First-principles data

At the LAK on r2SCAN geometries level, Ce-doped MgZnO2 (Pmc2₁) with 3.12% of the Zn sites replaced by Ce (6.6×10²⁰ cm⁻³) (ordered alloy, periodic array of neutral dopants, at the undoped r2SCAN lattice, no spin-orbit coupling) (remark: not checked against measurements) shows a band velocity relative to the undoped band's (corrected for the array's band folding, at the Fermi surface) of 0.96, a spectral weight kept by the unfolded band (at the Fermi surface) of 92 %, a share of the band on Ce (at the Fermi surface) of 6.2 % and a share of the band on the replaced atom before doping (at the Fermi surface) of 1.0 %.
At the ωB97X-D3(BJ) level, the transition state of the gas-phase ligand exchange Ti(CH3CH(CH3)O)4 + Si2H6 → TiH(CH3CH(CH3)O)3 + CH3CH(CH3)OSiH2SiH3 (singlet path) shows a Si-O distance (forming bond) of 1.86 Å and a Si-O Mayer bond order (forming bond) of 0.60.
At the r2SCAN+rVV10 level, a cluster of 5 Sn atoms on Mo(110) precovered with 0.5 ML of O at threefold sites in a (2×1) pattern (lowest form found, unreacted with the surface) (remark: this method missed its lab check; a larger cell may hold a lower, longer shape) shows a binding energy per atom against isolated adatoms (positive if bound) of -0.02 eV, an energy to detach one atom as an isolated adatom of 0.26 eV, a binding energy per atom against free atoms (positive if bound) of 3.56 eV and an energy to split into adsorbed clusters of 3 and 2 atoms of 0.00 eV.
According to r2SCAN+rVV10, initially bare α-MoO3(010), after adsorbing 3.1 HCl per nm² (1.29 nm² cell) (remark: a rebuilt layer, which a real surface needn't reach; the slab may be too thin) has a mean Bader charge before the modification (surface O bonded to 1 H of the added atoms) of -1.13 e, a mean Bader charge after the modification (surface O bonded to 1 H of the added atoms) of -1.16 e, a mean length of the intact back bonds to Mo before the modification (surface O bonded to 1 H of the added atoms) of 1.939 Å and a mean length of the intact back bonds to Mo after the modification (surface O bonded to 1 H of the added atoms) of 1.908 Å.
At the rev-vdW-DF2 level, the cyclo-C(O)CCH2CHCHCCHCH adsorption structure on Rh(100) shows a net Bader charge on the adsorbate of -0.82 e, a work function change on adsorption (one adsorbate per 1.16 nm²) of -0.84 eV and a highest harmonic wavenumber of the adsorbate of 3075 cm-1.
At the PBEsol level, the band of the torsion of OH bonded to Si (mixed with the bend of SiH bonded to two N and O; the lower in wavenumber of 2 such; one mode per cell) at the reacting site after the step Hf-O-H* + SiH(NMe2)3 → Hf-O-SiH(NMe2)2* + HNMe2 (earlier: HfCl4 binds at O-H and loses Cl as HCl, then H2O replaces the grafted group's Cl with OH, releasing HCl (three times)) on α-cristobalite SiO2(101) with 4.9 single silanols per nm² (1.6 nm² cell) (remark: not checked against measurements; the product may have lower forms) shows an infrared intensity (per cell, field normal to the surface) of 7.0 km/mol.
According to r2SCAN+rVV10 on rev-vdW-DF2 geometries, an ordered monolayer of the thiol C11H25NS (R-SH → RS* + ½ H2, R = 11-aminoundecyl) on pristine (110) face of RuAl (5.32 molecules per nm², 2 per cell) (remark: not checked against measurements; r2SCAN+rVV10's magnetism here may be an artefact) has a reaction energy per molecule (from the uncoated surface and the gas, negative if favourable) of -3.07 eV and a work function of the uncoated surface of 4.81 eV.
At the harmonic transition-state theory on r2SCAN+rVV10//rev-vdW-DF2 level, the reaction Ru(MeCp)2* → Ru(cyclo[C(CH2)CHCHCHCH])(MeCp)* + H* on Ru(0001) (remark: the same calculation in rev-vdW-DF2 missed its lab check on barriers; an adsorbate's ring lies on the surface, and has nearly left its metal) shows a log10 of the backward rate constant in s⁻¹ (300 °C, per site at unit coverages) of -8.5.
According to r2SCAN, a Ga atom (bonded to 4 O; 2.87 Å from the defect) at an O vacancy (charge +2; the missing O was bonded to 2 Ga; nearest metals Ga at 2.2 Å, Ga at 2.7 Å, Ga at 2.9 Å, In at 3.4 Å and In at 3.5 Å) in a-In-Ga-O (cation ratio In:Ga = 1:2) (remark: such values missed their lab check; a learned potential made the glass; the sign means little, as η is near 1) has a quadrupole coupling C_Q of ⁷¹Ga of 34.7 MHz and a field-gradient asymmetry η of 0.94.
At the RPBE//rev-vdW-DF2 level, the dissociation of adsorbed Al(CH3)2Cp into adsorbed Al(CH3)Cp and adsorbed CH3 on Al/Ir-terminated IrAl(110) (remark: an adsorbate's ring lies on the surface, and has nearly left its metal; close to its periodic image, so may depend on the cell's size) shows an activation barrier from the adsorbed reactant of 0.38 eV.
At the r2SCAN+rVV10 level, adsorbed SiHCl3 on bare Cu(100) (coverage 0.99 per nm², intact) (remark: at best metastable, as a reacted form is lower in r2SCAN+rVV10) shows a net Bader charge on the adsorbate of -0.06 e and a work function change on adsorption of -0.34 eV.
At the TASK level, a V_O–H complex near the interface of Al2O3 with As-terminated In0.5Ga0.5As(001) (1.0 Å into the amorphous Al2O3 from interface 1, the upper As-terminated (001) face of In0.5Ga0.5As against Al2O3) (remark: one site in one model; shallow levels aren't counted) shows a stable charge with the Fermi level at the VBM of In0.5Ga0.5As of 1 e and a stable charge with the Fermi level at the CBM of In0.5Ga0.5As of -1 e.
According to r2SCAN, an O atom (neighbours Ga at 1.90 Å (which has 4 O), In at 2.23 Å (5 O), In at 2.26 Å (6 O), In at 2.28 Å (6 O); 3.59 Å from the defect) at an O vacancy with one H 4.2 Å away (charge -1; as H on metal; the missing O was bonded to 1 In and 2 Ga; the metals nearest to the vacant site are Zn at 1.7 Å, In at 1.8 Å, In at 2.3 Å, In at 2.4 Å and Ga at 3.5 Å) in amorphous In-Ga-Zn-O (In:Ga:Zn = 4:1:1) (remark: such values missed their lab check; a learned potential made the glass; metals trap two of the electrons, and in HSE06 such forms are almost never as stable as charge +1) has a quadrupole coupling C_Q of ¹⁷O of 2.14 MHz and a field-gradient asymmetry η of 0.16.
At the harmonic transition-state theory on rev-vdW-DF2 level, the reaction HN(CH3)2* → N(CH3)2* + H* on Al-terminated γ-TiAl(110) precovered with 8.8 C per nm² (1.37 nm² cell) (remark: this method missed its lab check on clean surfaces' barriers; the surface itself rearranges; the layer rearranges into a lower form than its reference; the layer has a lower arrangement that the search missed; counts from the reactant's rearranged layer; may include a further rebuilding of the surface; the layer is metastable) shows a log10 of the forward rate constant in s⁻¹ (200 °C) of 10.4, a log10 of the forward rate constant in s⁻¹ (300 °C) of 10.9 and a log10 of the forward rate constant in s⁻¹ (400 °C) of 11.2.
At the r2SCAN ΔSCF level, Hf on Al's site next to O on N's site in wurtzite AlN (P63mc) (charge -2, atom: Hf with 1 O at 2.09 Å and 3 N at 2.12 to 2.15 Å, part of the defect) (remark: such values missed their lab check, which had only other elements; the frozen core may make Hf's shifts 10 to 20% too large) shows a core-level Hf 4f binding-energy shift (relative to Hf on Al's site at charge +1) of -2.99 eV, an initial-state part of the Hf 4f shift (relative to Hf on Al's site at charge +1) of -2.42 eV and a final-state (screening) part of the Hf 4f shift (relative to Hf on Al's site at charge +1) of -0.57 eV.
At the LAK on r2SCAN geometries level, an O atom (bonded to 3 Ga; 4.00 Å from the defect) at an O vacancy (charge 0; the missing O was bonded to 1 In and 2 Ga; nearest metals Ga at 1.6 Å, Ga at 2.1 Å, In at 2.2 Å, Ga at 3.0 Å and Ga at 3.3 Å) in a-In-Ga-O (cation ratio In:Ga = 1:5) (remark: such values missed their lab check; a learned potential made the glass) shows a quadrupole coupling C_Q of ¹⁷O of 5.76 MHz.
According to r2SCAN ΔSCF, an O atom (of a hydroxyl; neighbours Zn at 1.99 Å (which has 5 O), Zn at 2.03 Å (4 O), Zn at 2.15 Å (5 O); H at 0.967 Å; 0.97 Å from the defect) at interstitial H (charge +1; as a hydroxyl; nearest metals Zn at 2.2 Å, Zn at 2.3 Å, Zn at 2.5 Å, Zn at 2.8 Å and Zn at 2.9 Å) in amorphous In-Zn oxide (In:Zn = 1:5) (remark: a learned potential made the glass; without the cell's charged background, about 0.2 eV higher per unit of positive charge) has a core-level O 1s binding-energy shift (relative to its element's mean in the defect-free film) of 1.65 eV.
According to HSE06, interstitial O near the interface of SiO2 on the polar faces of 4H-SiC (5.0 Å into the amorphous SiO2 from interface 2, the C face, (000-1), of 4H-SiC against SiO2, bonded to 2 Si at charge 0, bonded to 2 Si at charge -2) (remark: one site in one model; includes a wider rearrangement of the stack; the defect moves or rebonds away from this site; not converged with the cell's size; its depth differs with its charge; this method missed its lab check; includes rebonding) has a mass-weighted displacement ΔQ between the charge states (-1/-2) of 15.5 amu^½ Å.
At the HSE06 level, O_i point defect near the interface of a-Al2O3 on a-InGa3Zn2O8 (2.2 Å into the amorphous InGa3Zn2O8 from interface 1, bonded to 1 Al + 1 In + 1 Zn at charge +2, bonded to 2 Al + 1 Ga + 1 Zn at charge -2) (remark: one site in one model; its depth differs with its charge) shows a net spin moment (charge state -1) of 1 μB, a length of the O atom's shortest bond, to Al (charge state -1) of 1.885 Å, an intrinsic atomic orbital (IAO) charge of the O atom (charge state -1) of -0.57 e and a largest Hirshfeld spin of one atom, on O (charge state -1) of 0.61 μB.
At the DD-PBE0 on HSE06 geometries level, Au_i in 4H-silicon carbide (4H polytype, charge +2, spin 1/2, about Cs symmetry, nucleus: Si with 4 C at 1.84 to 1.90 Å, 1 Au at 2.31 Å and 5 Si at 2.40 to 2.49 Å, part of the defect, 3.72 Å from the atom with the most spin) (remark: the isotropic part lacks core polarization) shows an isotropic ²⁹Si hyperfine coupling a of -14.6 MHz and an axial ²⁹Si hyperfine coupling b (A∥ = a + 2b) of -1.53 MHz.
According to PBEsol, the band of the wag of NH2 bonded to Hf and Si (the highest in wavenumber of 3 such; one mode per cell) at the reacting site after the step N-HfCl3* + N2H4 → N-HfCl2(NHNH2)* + HCl (earlier: HfCl4 binds at N-H and loses Cl as HCl) on β-Si3N4(0001) surface terminated with 6.0 NH2 and 6.0 NH per nm² (1.5 nm² cell) (remark: such values missed their lab check in r2SCAN+rVV10; the product may have lower forms) has a harmonic wavenumber of 873 cm-1.
At the HSE06 level, Sb_Y in cubic yttria (Ia-3) (charge +1, spin 1/2, on the Y site with 6 O at a mean 2.28 Å, about C3 symmetry) (remark: this charge is never the stable one) shows a net spin on all the O atoms of 0.66 electrons, a net spin on all the Sb atoms of 0.28 electrons and a net spin on all the Y atoms of 0.06 electrons.
According to r2SCAN+rVV10, the ligand transfer F* + In(CH3)3 → CH3* + InF(CH3)2, which hands CH3 to a top Zr atom (originally bonded to 5 F and 3 O) on fluorine-terminated m-ZrO2(-111) with a F surface density of 18.0 nm⁻² (1.33 nm² cell) (remark: the starting site has a lower form; the surface is metastable, as it has a lower form) has a length of the new C-Zr bond in the product of 2.21 Å.
According to RPBE on r2SCAN geometries, Mn_i in dimolybdenum carbide (Mo2C) (Pbcn) (remark: not checked against measurements) has a solution energy (against bulk Mn) of 3.82 eV.
According to ωB97M-V with measured sublimation enthalpies and rev-vdW-DF2's formation energy of the solid, the reaction TiCpCl3(g) + 3/2 Si2H6(g) → TiSi2(s) + CpH(g) + SiCl2(g) + 7/2 H2(g) + HCl(g) (remark: this method missed its lab check) has a reaction enthalpy at 298 K of 1.52 eV.
At the HSE06 band edges on the r2SCAN+rVV10 line-up level, a ferroelectric Pca2_1 Hf0.5Zr0.5O2(001) film sandwiched between Mo(110) electrodes under short-circuit conditions (8 cation planes thick, ordered alloy, bcc Mo strained to fit the film, abrupt single-domain model, polarization counted from cubic fluorite, with Zr in place of all the outermost cations at its top interface, polarized away from the top interface) (remark: this method missed its lab check) shows an electron barrier (interface that the polarization points away from) of 2.23 eV, an electron barrier (interface that the polarization points toward) of 1.92 eV, a hole barrier (interface that the polarization points away from) of 3.53 eV and a hole barrier (interface that the polarization points toward) of 3.84 eV.
At the G₀W₀@r2SCAN + r2SCAN relaxation energies level, N on O's site in rhombohedral BaTiO3 (R3m) (remark: the host's gap is unsure; not converged with the cell's size; not checked against measurements) shows a transition level above valence band (+4/+3) of 0.90 eV.
At the HSE06 level, the (H_i + Y_Hf) complex in m-hafnia (in its lowest form at each charge) (remark: the supercell may bias an open shell's anisotropy; not checked against measurements) shows a slope of the formation energy with tensile biaxial strain in the (001) plane (charge +1, Fermi level at the valence band top) of -172 meV/% and a slope of the formation energy with tensile strain under uniaxial stress along [100] (charge +1, Fermi level at the valence band top) of -41 meV/%.
At the r2SCAN level, W-for-Mo substitution at the (114)[1-10] symmetric tilt grain boundary in MoSi2 with the C11b structure (substituting for Mo 2.6 Å from the boundary plane, one solute atom per 0.81 nm²) (remark: not checked against measurements) shows a segregation energy from a substitutional site in bulk MoSi2 (negative if bound) of 0.05 eV.
According to rev-vdW-DF2, an ordered monolayer of the phosphonic acid C18H39O3P (R-PO(OH)2 → RPO3* + H2, R = octadecyl) on (111) face of bare platinum (3.75 molecules per nm², 1 per cell) (remark: not checked against measurements) has a reaction energy per molecule (from the uncoated surface and the gas, negative if favourable) of -1.26 eV, a reaction energy per area (from the uncoated surface and the gas, negative if favourable) of -4.7 eV/nm² and a work function of the uncoated surface of 5.99 eV.
According to PBEsol, the band of the antisymmetric deformation of SnH3 bonded to Si (2 modes per cell) at the reacting site after the step SnH4(g) → SnH3* + H* (at two bonded surface atoms (bare Si and bare Si)) on otherwise H-passivated (110) surface of Si (1.3 nm² cell) (remark: not checked against measurements; the product may have lower forms) has an infrared intensity (per cell, field normal to the surface) of 2.4 km/mol.
At the binary-encounter-Bethe (BEB) theory on G0W0 levels//ωB97X-D3(BJ) level, gaseous RuF3Cl (name: chlorotrifluororuthenium) (remark: not checked against measurements; a ground state's spin is unsure) shows a total electron-impact ionization cross section at 15 eV of 0.536 Å², a total electron-impact ionization cross section at 20 eV of 2.62 Å², a total electron-impact ionization cross section at 30 eV of 6.13 Å², a total electron-impact ionization cross section at 50 eV of 9.58 Å², a total electron-impact ionization cross section at 70 eV of 10.8 Å² and a total electron-impact ionization cross section at 100 eV of 11.2 Å².